DFT results

- Sc3CoIn3Ge2 (space group P31m): r2SCAN+SOC D(E) averaged from about 0.4 eV below to about 0.4 eV above E_F 0.415 states/eV per atom
- Ag5Al (space group Cmmm), neutral Ag vacancy (site 2 of 3), 36-atom cell: AM05 D(E) averaged from about 0.4 eV below to about 0.4 eV above E_F 0.299 states/eV per atom
- Sr2CeO4 (space group Pbam), (100) surface, 12.1 Å film: HSE06 calculated minimum vertical band gap 3.498 eV
- Al6C3N2 (space group R-3m), S substituting for C (6-fold site), 1 in 12: LDA (remark: doubtful) total spin magnetic moment of the cell 0.439 μ_B, largest local spin magnetic moment μ_spin 0.058 μ_B
- monoclinic In₃Ga₃PAs₅ (space group Cm): r²SCAN cell parameter a 15.37 Å, cell length b 4.116 Å, lattice constant c 9.889 Å, β angle of the conventional unit cell 105.9 degrees
- orthorhombic Ti₂TaMoPt₄Al₈ (space group Fmm2): MACE-MPA-0 (machine-learned potential) volume 16 A^3/atom
- KCr3O8 (space group P-1), neutral O vacancy (site 2 of 3), 36-atom cell: SCAN+rVV10 total spin magnetic moment of the cell 11 μ_B, largest local spin magnetic moment μ_spin 2.736 μ_B
- orthorhombic Cu₅P₂ (space group Ibam), (0 1 0) surface plane, film thickness 11.1 Å: r²SCAN average nearest-neighbor distance ⟨d_NN⟩ 2.296 Å, extent of the slab's atomic coordinates along the surface normal 10.05 Å, shortest interatomic contact 2.229 Å
- Li2TiF6 (space group P-31m): PBEsol static k value 10
- triclinic Hf₂Zr₃Se₇Te₃ (space group P1), As atom occupying a Se lattice site (site 4 of 7), on 1 of 14 sublattice sites: GAM (remark: doubtful: it includes the strain energy of another functional's geometry) ΔE_sub 1.6 eV
- orthorhombic PdAg₅ (space group Cmmm), (1 0 0) surface plane, film thickness 8.1 Å: r2SCAN+SOC D(E) averaged from about 0.2 eV below to about 0.2 eV above E_F 0.259 states/eV per atom
- tetragonal MgAg₂GeTe₄ (space group I4̄2m), (1 0 0) surface plane, film thickness 12.7 Å: WC conduction band minimum below the vacuum level 5.0 eV
- orthorhombic CaMg₅Pt₆ (space group Cmmm): HSE06 D(E) averaged from about 0.4 eV below to about 0.4 eV above E_F 0.190 states/eV per atom
- monoclinic Hf₄Ti₂Al₃C₃ (space group C2/c), neutral vacancy on the Al sublattice (site 2 of 2), 24-atom supercell: AM05 D(E) averaged from about 0.4 eV below to about 0.4 eV above E_F 0.486 states/eV per atom
- trigonal Ag₂RhBr₆ (space group P3̄1m), neutral vacancy on the Br sublattice, 27-atom supercell: HSE12s D(E) averaged from about 0.4 eV below to about 0.4 eV above E_F 0.595 states/eV per atom
- cubic RhNiZn₂ (space group Fm3̄m), neutral vacancy on the Rh sublattice, vs. pure elements, 32 atoms/cell: LAK (remark: doubtful: it includes the strain energy of another functional's geometry) E_f 0.7 eV
- H2MnSeO5 (space group C2/c), Bi substituting for Mn, 1 in 4: r²SCAN (remark: not the ground state) cell parameter a 7.302 Å, cell length b 8.193 Å, lattice constant c 8.177 Å, ⟨d_NN⟩ (dopant site, 6-fold coordination) 2.618 Å, relative change in mean atomic volume 7.905 %
- tetragonal Mg₃VRh₄ (space group P4/mmm), neutral vacancy on the Mg sublattice (8-fold site), 32-atom supercell: PBEsol D(E) averaged from about 0.4 eV below to about 0.4 eV above E_F 0.892 states/eV per atom, spin polarisation in the vicinity of the Fermi level 8.16 %, total spin magnetic moment of the cell 1.081 μ_B, largest local spin magnetic moment μ_spin 0.265 μ_B
- Mo4Co3NiGe4 (space group Pm): PBEsol formation energy -0.2 eV/atom
- cubic NaTl₂AlF₆ (space group Fm3̄m), (1 1 0) surface plane, film thickness 5.9 Å: PBEsol conduction band minimum below the vacuum level 2.7 eV
- tetragonal ordered AlP₀.₄Sb₀.₆ (space group I4̄m2), O atom occupying a P lattice site, on 1 of 10 sublattice sites: HSE06 (remark: doubtful: the result may have an error that comes from the set-up or the analysis) largest local spin magnetic moment μ_spin 0.109 μ_B
- rhombohedral In₅Ga₂P₆As (space group R3m), neutral vacancy on the In sublattice (site 1 of 5), 42-atom supercell: PBEsol average outward movement of the atoms coordinating the defect site -0.317 Å, largest displacement magnitude among host-lattice atoms 0.407 Å
- BeZnSn2As4 (space group I-4), (100) surface, 11.4 Å film: LDA conduction band minimum below the vacuum level 4.2 eV
- ScInSe2 (space group R3m), (11-20) surface, 3.8 Å film: MVS conduction band minimum below the vacuum level 3.5 eV
- rhombohedral Sb₂SSe₂ (space group R3̄m), free-standing 2D crystal, 1L: LDA formation energy -0.3 eV/atom
- tetragonal CsCd₄P₃ (space group P4/mmm), Ge atom occupying a P lattice site (4-fold site), on 1 of 12 sublattice sites: PBEsol (remark: doubtful) total spin magnetic moment of the cell 0.407 μ_B, largest local spin magnetic moment μ_spin 0.078 μ_B
- orthorhombic Ca₅Zn₃ (space group Fmmm), Cu atom occupying a Zn lattice site (8-fold site), on 1 of 12 sublattice sites: HSE06 D(E) averaged from about 0.4 eV below to about 0.4 eV above E_F 0.651 states/eV per atom
- rhombohedral PdCu₂Sn₄ (space group R3̄m), (101̄1) surface plane, film thickness 3.7 Å: LDA D(E) averaged from about 0.2 eV below to about 0.2 eV above E_F 0.518 states/eV per atom
- rhombohedral TiMo₅Al₂ (space group R3̄m): SOGGA11 D(E) averaged from about 0.4 eV below to about 0.4 eV above E_F 1.143 states/eV per atom
- NbCu2 (space group I4/mmm), (100) surface, 6.8 Å film: vdW-DF3-opt2 work function Φ 4.6 eV
- orthorhombic ruthenium diboride, Cu atom occupying a Ru lattice site, on 1 of 8 sublattice sites: GAM D(E) averaged from about 0.4 eV below to about 0.4 eV above E_F 0.307 states/eV per atom
- orthorhombic CaAg₂In₂ (space group Fmmm), Mg atom occupying an In lattice site (5-fold site), on 1 of 12 sublattice sites: SG4 (remark: doubtful: it includes the strain energy of another functional's geometry) ΔE_sub 0.3 eV